Simulation summary

the gas-phase reaction Ta(NtBu)(NEtMe)3 → Ta(NtBu)(NHMe)(NEtMe)2 + C2H4 was studied in PBE0-D3(BJ), where its magnitude of the imaginary vibrational frequency at the first-order saddle point equals 879 cm⁻¹, its dTS(C-H), breaking bond equals 1.726 Å, its dTS(N-C), breaking bond equals 1.552 Å and its interatomic distance between nitrogen and hydrogen in the transition state, for the bond that forms equals 1.141 Å.

Within LAK on r²SCAN geometries, an O atom (neighbours In at 2.13 Å (which has 5 O), In at 2.22 Å (5 O), In at 2.29 Å (5 O), In at 2.32 Å (5 O); 2.49 Å from the defect) at an O vacancy (charge +1; the missing O was bonded to 2 In and 1 Ga; nearest metals In at 1.9 Å, In at 2.0 Å, Ga at 2.8 Å, In at 3.2 Å and In at 4.0 Å) in a-InGaZnO (In:Ga:Zn = 4:1:1) (remark: not checked against measurements; a learned potential made the glass; it may ionize in a larger cell; this form is never the stable one in HSE06) is found to have an isotropic hyperfine interaction constant of the ¹⁷O nucleus of -65.7 MHz, a smallest-magnitude principal component of the oxygen-17 hyperfine interaction of -58.8 MHz, a ¹⁷O hyperfine principal value (intermediate in magnitude) of -59.0 MHz and a principal value of A(¹⁷O) with the largest magnitude of -79.1 MHz.

Within DD-PBE0 on HSE06 geometries, aluminum on the silicon site in sinoite (Si2N2O) (charge 0, spin 1/2, about C1 symmetry, nucleus: O with 1 Si at 1.59 Å and 1 Al at 1.69 Å, 2.88 Å from the atom with the most spin) is found to have an isotropic hyperfine parameter a for ¹⁷O of 0.06 MHz, a uniaxial hyperfine constant b of the oxygen-17 nucleus (A∥ = a + 2b) of -2.40 MHz, an electric quadrupole interaction constant eQV_zz/h of O-17 of -3.38 MHz and a net unpaired spin inside the atomic Voronoi polyhedron of 0.011 electrons.

an Al dangling bond (backed by three N) near the interface of Si3N4 on the polar faces of Al0.25Ga0.75N (0.7 Å into the Al0.25Ga0.75N from interface 1, the metal face, (0001), of Al0.25Ga0.75N against Si3N4, total charge 0, reaction: among the atoms of Al-H + HF, a step that breaks Al-H and N-H and forms H-H) was studied in HSE06 (remark: one path at one site in one model; a more direct path may be much lower; not checked against measurements), where its energy at the top of the reaction barrier, taking the isolated uncharged passivated site plus HF in vacuum as zero equals -0.26 eV.

an unsupported 6-cation-layer (100) slab cleaved from ferroelectric o-HfO2 (Pca21) (polar axis c, with 1 × (O replaced by NH) on each face per 25 Å² cell) was studied in r²SCAN+rVV10 (remark: not checked against measurements), where its fraction of the bulk polar displacement present at the slab centre, along the bulk polar direction equals 86 %, its magnitude of the in-plane cation–anion polar displacement at the film center equals 0.249 Å and its out-of-plane polar displacement of cations relative to anions at the film centre (magnitude) equals 0.000 Å.

Interstitial He at the 1/2⟨110⟩ 60° dislocation in Al in Fm-3m (Burgers vector 1/2⟨110⟩, line along ⟨110⟩, glide plane (111), one defect per 8.5 Å of line) was studied in PBEsol, where its bulk value of the shortest He bond length equals 2.21 Å and its Löwdin charge of He in the bulk equals 0.14 e.

a parallel bilayer of H-MoTe2 sliding from AbA BcB to AbA CaC stacking (under a vertical pressure of 4 GPa, sites lettered from the bottom, anions in capitals) was studied in LDA (remark: not checked against measurements), where its second-order 2D elastic constant C11 of a single sheet equals 96.5 N/m and its second-order 2D elastic constant C12 of a single sheet equals 20.2 N/m.

Within PBEsol on r²SCAN+rVV10 geometries, anatase TiO2 ((001) film clamped to the lattice of SrVO3, space group I41/amd, the ideal anatase cell's axes a ≤ b) (remark: not checked against measurements) is found to have an average Born effective charge of Ti along the a axis of 6.52 e, a ⟨Z*bb⟩ of Ti of 6.52 e, an avg. Ti Born effective charge (BEC, cc component) of 5.82 e, an average Born effective charge of O along the a axis of -3.26 e, a ⟨Z*bb⟩ of O of -3.26 e and an avg. O Born effective charge (BEC, cc component) of -2.91 e.

gaseous SnCl2(OEt) (name: dichloro(ethoxo)tin) was studied in ωB97M-V//ωB97X-D3(BJ), where its E(anion, optimized) − E(anion, neutral geometry) equals -0.87 eV.

Within r²SCAN+rVV10, wurtzite GaN with Sc on an Ga site and O on an N site, paired, at the 180° domain wall on (21-30) (an IDB* with a kink every 2½ cells, whose step moves those kinks, charge +1, defect at (0.333, 0.667, 0) and (-0.333, 0.333, 0) of the non-polar parent's cell, one defect per 87 Å² of wall) (remark: not checked against measurements) is found to have a domain-wall propagation barrier in the absence of the defect, at equal wall area of 1.138 eV.

Within ωB97X-D3(BJ), the vapor-phase exchange reaction of MoOCl3 with SiH3N(CH3)2 yielding MoO(N(CH3)2)Cl2 + SiH3Cl is found to have an entropy change from separated reactants to the transition state on the doublet potential energy surface at 298 K and 1 bar of -202.4 J/(mol K) and a zero-point energy of the doublet transition state relative to the separated reactants of 5.1 kJ mol⁻¹.

the gas-phase reaction SeMe(NHtBu) → SeMe + NHtBu was studied in PBE0-D3(BJ), where its reactant Se-N distance to the leaving group equals 1.851 Å, its summed Wiberg-Mayer bond order to the departing ligand equals 0.96, its k_rel (relaxed force constant) of the bond undergoing dissociation equals 269 N/m, its q_Bader(LG), reactant (LG = leaving group) equals -0.33 e and its electronic bond dissociation energy without fragment relaxation equals 251 kJ mol⁻¹.

Within PBEsol (partly with r²SCAN force constants) + T-matrix and Boltzmann transport, Ge on Ga's site in zinc-blende GaP in F-43m (charge +1, no free-carrier scattering, 1e20 defects/cm³) (remark: the same calculation in r2SCAN missed its lab check on dopants that give free carriers) is found to have a mean phonon-defect scattering rate at 0.5 THz (mass perturbation only) of 1.9e-05 ns⁻¹, a mean phonon-defect scattering rate at 1 THz (mass perturbation only) of 0.00036 ns⁻¹, a mean phonon-defect scattering rate at 1.5 THz (mass perturbation only) of 0.0025 ns⁻¹, a mean phonon-defect scattering rate at 2 THz (mass perturbation only) of 0.015 ns⁻¹ and a mean phonon-defect scattering rate at 3 THz (mass perturbation only) of 0.21 ns⁻¹.

Within HSE06 on r²SCAN geometries, an In atom (bonded to 5 O; 2.52 Å from the defect) at interstitial H (charge -1; as a hydroxyl; nearest metals In at 2.5 Å, Zn at 2.6 Å, Ga at 2.6 Å, In at 2.6 Å and In at 3.0 Å) in a-InGaZnO (In:Ga:Zn = 2:1:1) (remark: such values missed their lab check, which had only other elements; a learned potential made the glass; it may ionize in a larger cell; metals trap two of the electrons, and in HSE06 such forms are almost never as stable as charge +1; includes a lasting rearrangement of the glass; the sign means little, as η is near 1) is found to have a C_Q(¹¹⁵In) of 128 MHz.

Within rev-vdW-DF2, MoBr3(ads) on O-precovered Mo(110) with an O areal density of 8.0 × 10^14 cm⁻² (1.12 nm² cell) (remark: this method missed its lab check on clean surfaces; the layer rearranges into a higher form than its reference, and a lower one may exist) is found to have an energy of adsorption (negative = exothermic) of -4.65 eV.

an isolated neutral V–Fe atom pair (lowest electronic state found, spin-unrestricted) was studied in scalar-relativistic r²SCAN, where its excess of α over β electrons at an interatomic distance of 0.2 Å equals 5, its excess of α over β electrons at an interatomic distance of 0.25 Å equals 1, its excess of α over β electrons at an interatomic distance of 0.3 Å equals 1, its excess of α over β electrons at an interatomic distance of 0.35 Å equals 1, its excess of α over β electrons at an interatomic distance of 0.4 Å equals 1 and its excess of α over β electrons at an interatomic distance of 0.45 Å equals 3.

Within r²SCAN+rVV10, polar orthorhombic (Pca21) ZrO2 with Ba on 3.12% of the cation sites and compensating vacancies on 1.56% of the O sites ((111) film at 0% biaxial strain, one quasi-random Zr31BaO63 cell, uniform polarization reversal with the polar and spacer layers swapping roles) (remark: not checked against measurements) is found to have an energy barrier for polarization reversal of 54.4 meV per formula unit, an energy difference between the reversed and initial states at fixed dopant positions of 30.3 meV per formula unit, a c-axis spontaneous polarization, half the polarization change on switching of 48.8 μC/cm2 and a spontaneous polarization along the film normal of 28.4 μC/cm2.

Within harmonic transition-state theory on optB88-vdW//rev-vdW-DF2, the loss of one H atom from adsorbed IrH(PF3)3 to the Ir(111) surface, leaving Ir(PF3)3* and H* (remark: the same calculation in rev-vdW-DF2 missed its lab check on barriers) is found to have a lg(k_fwd/s⁻¹) at 200 °C of 12.6, a lg(k_fwd/s⁻¹) at 300 °C of 12.7, a lg(k_fwd/s⁻¹) at 400 °C of 12.8 and a log10(k_rev/s⁻¹) at 300 °C, per site at unit coverages of 10.0.

Within rev-vdW-DF2, Rh(acac)3 adsorbed on Al/Rh-terminated RhAl(110) (acac: acetylacetonate) is found to have a ΔZPE of adsorption of -0.04 eV, a net QTAIM charge on the adsorbate of -0.72 e, a ΔΦ upon adsorption (1 adsorbate per 1.77 nm²) of -1.04 eV and a wavenumber of the stiffest harmonic adsorbate mode of 3113 cm⁻¹.

the clean NiAl(110) surface with an adsorbed Cu_2 cluster (lowest form found, unreacted with the surface) was studied in r²SCAN+rVV10 (remark: this method missed its lab check), where its binding energy per atom relative to isolated adatoms (positive = bound) equals 0.06 eV, its adatom detachment energy (one atom, final state an isolated adatom) equals 0.11 eV, its energy per metal atom referenced to the bulk phase of the metal equals 0.62 eV and its cohesive energy per atom of the adsorbed cluster, including its bonding to the surface, vs. free atoms (positive = bound) equals 3.52 eV.

Within r²SCAN+rVV10, a free-standing (100) film of 6 cation layers cut from body-centred tetragonal (P42/mnm) GaN (indexed on a 5.5 × 5.5 × 3.2 Å cell, bare) (remark: not checked against measurements) is found to have a surface stress fxx (x along the 3.19 Å cell edge, tensile > 0) of -1.33 N/m, a diagonal component of the surface stress tensor perpendicular to the 3.19 Å lattice vector (tension taken as positive) of -1.41 N/m and a magnitude of the shear component of the surface stress along the 3.19 Å axis of 0.00 N/m.

The removal of one surface atom as SiF4(g) on initially clean, siloxane-terminated α-quartz SiO2(0001) with 7.0 O/nm² replaced by F (2 F per O) (1.44 nm² cell) was studied in RPBE//r²SCAN+rVV10 (remark: not checked against measurements; a rebuilt layer, which a real surface needn't reach; an upper bound), where its energy required for removal at the least strongly held site found, any ligands being taken from the surface equals 0.67 eV.

HfCuSi2 in P4/nmm (r2SCAN structure) was studied in r²SCAN, where its resistivity–mean free path product for transport along a, constant-λ approximation equals 12.9 ×10⁻¹⁶ Ω m², its c-axis ρ₀λ figure of merit in the constant-mean-free-path approximation equals 20.5 ×10⁻¹⁶ Ω m² and its ρ0λ from the directionally averaged conductivity in the constant-mean-free-path approximation equals 14.7 ×10⁻¹⁶ Ω m².

Within rev-vdW-DF2, HCN adsorbed on Si-terminated Mo3Si(110) (remark: this method missed its lab check on binding energies) is found to have a ΔG of adsorption at 200 °C and a pressure of 10 Pa, harmonic adsorbate model of -0.26 eV, a ΔG of adsorption at 300 °C and a pressure of 10 Pa, harmonic adsorbate model of 0.00 eV and a ΔG of adsorption at 400 °C and a pressure of 10 Pa, harmonic adsorbate model of 0.27 eV.

Within r²SCAN+rVV10, the reaction Al-N + NH3 → Al-NH2 + H-N of one molecule with one Al-N bond in amorphous AlN (at one 1.86 Å bond picked for a low product, with the attacked Al bonded to 4 N, and the leaving N to 4 Al at angles of 94°, 101° and 139° to the bond) (remark: a learned potential made the glass; other bonds change too; the attacked bond doesn't fully break; includes a lasting rearrangement of the glass) is found to have a zero-point energy (ZPE) contribution to the transition state energy, referenced to the isolated molecule and the empty glass of 0.01 eV and a zero-point energy correction to the reaction energy (relative to the free gas and the empty glass) of 0.16 eV.

an isolated neutral Ne–Rb atom pair (lowest electronic state found, classical scattering by the repulsive part of the potential, Ne striking Rb at rest, by laboratory energy) was studied in scalar-relativistic r²SCAN (remark: not checked against measurements), where its elastic stopping cross section at 124 eV equals 119 eV Å², its elastic stopping cross section at 371 eV equals 203 eV Å², its elastic stopping cross section at 1236 eV equals 332 eV Å² and its elastic stopping cross section at 3708 eV equals 447 eV Å².

Within LAK on r²SCAN geometries, an In atom (neighbours O at 2.06, 2.10, 2.14, 2.24, 2.51 and 2.54 Å; nearest metal Zn at 3.13 Å; 4.77 Å from the defect) at an O vacancy (charge +1; the missing O was bonded to 2 Ga and 1 Zn; nearest metals Zn at 1.8 Å, Ga at 1.8 Å, Ga at 2.8 Å, Ga at 3.7 Å and In at 3.9 Å) in amorphous InGaZnO4 of low density (5.24 g/cm³) (remark: a learned potential made the glass; this form is never the stable one in HSE06) is found to have a s-like net spin within the atom's PAW radius of 0.003 electrons, an atomic p spin population (PAW sphere) of 0.001 electrons and a d-orbital spin population in the atom's PAW sphere of 0.001 electrons.

Within HSE06 on r²SCAN+rVV10 geometries, a vacuum-separated ZrO2 (010) slab containing 6 cation layers and constructed from the monoclinic structure (space group P21/c) (with 1 H2O taken up on each face per 27 Å² cell) (remark: not checked against measurements; sensitive to the arrangement of H; the k-mesh can miss a band edge) is found to have an electron affinity (EA) from the bulk conduction band minimum, higher-vacuum-level face of 2.61 eV and an electron affinity χ of the lower-E_vac face, referenced to the bulk conduction band minimum of 2.34 eV.

The reaction O-[C3H9Si]* + WCl5 → O-WCl4* + [C3H9Si]Cl at a full inhibitor layer of (dimethylamino)trimethylsilane (bound by SiMe3(NMe2) + H* → SiC3H9* + C2H7N; 2.7 per nm²), less one molecule per cell, on a-Al2O3 (7.2 OH/nm²) (1.11 nm² cell, gas at 10 Pa) was studied in transition-state theory on optB88-vdW//r²SCAN+rVV10 (remark: not checked against measurements; one patch of a glass that a learned potential made; the slab has a lower form; with estimated vibrations), where its log10 of the surface reaction rate constant relative to the adsorbed state, k in s⁻¹, T = 400 °C equals 1.4.

A Si atom (in BrSi; bonded to Br, and to 2 Ru of the surface) of reacted SiBr4 (split into BrSi (on Ru), 2 × Br (on Al and Ru) and Br (on Ru)) on clean RuAl(110) (coverage 1.00 per nm²) was studied in r²SCAN+rVV10 (remark: other products may be lower), where its internuclear distance of the silicon-bromine bond equals 2.21 Å, its d_min(Si_ads–Ru_surf) equals 2.22 Å, its d_max(Si–Ru) to the surface equals 2.30 Å and its height relative to the topmost heavy atom of the surface before adsorption equals 1.8 Å.

The recoil ejection of F from the surface of F-modified H-Si(111) (originally one H on each top Si, 2.6 F/nm² in place of H) (kick along the outward normal to the F atom, which has 1 F-Si bond to the surface and is outermost, 1.15 nm² cell at 0 K) was studied in r²SCAN (remark: Bader's method divides the host's own bonds unreliably), where its mean Bader charge on the bonded Si neighbors before the kick equals 0.68 e.

An O atom (bonded to 3 In; 3.75 Å from the defect) at interstitial H (charge -1; as a hydroxyl; nearest metals Ga at 2.4 Å, In at 2.8 Å, In at 3.0 Å, In at 3.1 Å and In at 3.1 Å) in a-InGaZnO (In:Ga:Zn = 10:1:1) was studied in r²SCAN (remark: not checked against measurements; a learned potential made the glass; metals trap two of the electrons, and in HSE06 such forms are almost never as stable as charge +1; includes a lasting rearrangement of the glass; without the cell's charged background, about 0.2 eV higher per unit of positive charge; with the core hole its sign may differ), where its initial-state ΔBE(O 1s) vs. the O mean in the defect-free film equals -0.32 eV and its defect-induced initial-state shift in the O 1s binding energy of the same atom equals -0.06 eV.